Q: What does r²SCAN+U give for Fe₂O₄Y [C2/m]?
A: The zz component of the Y electric-field-gradient tensor in its principal axis system is 11.9 ×10²¹ V/m², the Y-site field-gradient asymmetry parameter is 0.00, the zz component of the Fe electric-field-gradient tensor in its principal axis system is 4.92 ×10²¹ V/m² and the Fe-site field-gradient asymmetry parameter is 0.28.

Q: What does r²SCAN+rVV10 give for LaSnTe [I4/mmm]?
A: The zz component of the Te electric-field-gradient tensor in its principal axis system is -1.43 ×10²¹ V/m² and the Te-site field-gradient asymmetry parameter is 0.00.

Task: estimate the r²SCAN result for BCCoHf [P4/nmm].
Answer: zz component of the Hf electric-field-gradient tensor in its principal axis system -4.42 ×10²¹ V/m², Hf-site field-gradient asymmetry parameter 0.00, magnitude of C_Q(Hf) 360 MHz, highest pure quadrupole resonance frequency of hafnium 77.2 MHz, zz component of the Co electric-field-gradient tensor in its principal axis system 4.11 ×10²¹ V/m² and Co-site field-gradient asymmetry parameter 0.00

Task: estimate the r²SCAN result for Ge₂MgPd₂Th [P3̄m1].
Answer: zz component of the Ge electric-field-gradient tensor in its principal axis system 4.93 ×10²¹ V/m², Ge-site field-gradient asymmetry parameter 0.00, magnitude of C_Q(Ge) 23.4 MHz and highest pure quadrupole resonance frequency of germanium 3.90 MHz

Q: What does r²SCAN+rVV10 give for Al2Te2Se [Imm2]?
A: The zz component of the Se electric-field-gradient tensor in its principal axis system is -22.6 ×10²¹ V/m² and the Se-site field-gradient asymmetry parameter is 0.54.

Task: estimate the r²SCAN result for F₅Fr₄K [I4/m].
Answer: zz component of the Fr electric-field-gradient tensor in its principal axis system 12.2 ×10²¹ V/m², Fr-site field-gradient asymmetry parameter 0.50, zz component of the K electric-field-gradient tensor in its principal axis system 2.41 ×10²¹ V/m², K-site field-gradient asymmetry parameter 0.00, magnitude of C_Q(K) 3.51 MHz and highest pure quadrupole resonance frequency of potassium 1.76 MHz

Q: What does r²SCAN give for CrNiTe₃ [R3̄]?
A: The zz component of the Ni electric-field-gradient tensor in its principal axis system is -0.07 ×10²¹ V/m², the Ni-site field-gradient asymmetry parameter is 0.00, the magnitude of C_Q(Ni) is 0.277 MHz, the highest pure quadrupole resonance frequency of nickel is 0.138 MHz, the zz component of the Cr electric-field-gradient tensor in its principal axis system is 0.68 ×10²¹ V/m² and the Cr-site field-gradient asymmetry parameter is 0.00.

Task: estimate the r²SCAN result for Mg8NiZn2 [C2/m].
Answer: zz component of the Ni electric-field-gradient tensor in its principal axis system 1.08 ×10²¹ V/m², Ni-site field-gradient asymmetry parameter 0.88, magnitude of C_Q(Ni) 4.22 MHz, highest pure quadrupole resonance frequency of nickel 2.37 MHz, zz component of the Zn electric-field-gradient tensor in its principal axis system 1.75 ×10²¹ V/m² and Zn-site field-gradient asymmetry parameter 0.97